Computed values

amorphous gallium-zinc oxide (1:5 Ga:Zn), Zn atom (bonded to 4 O; to 3 O without the defect; 2.37 Å from the defect) at an O vacancy (charge +2; the missing O was bonded to 4 Zn; nearest metals Zn at 2.1 Å, Zn at 2.4 Å, Zn at 2.6 Å, Zn at 3.0 Å and Ga at 3.2 Å)
functional: LAK on r2SCAN geometries
remark: such values missed their lab check; a learned potential made the glass; includes a lasting rearrangement of the glass
quadrupole coupling C_Q of ⁶⁷Zn: 23.2 MHz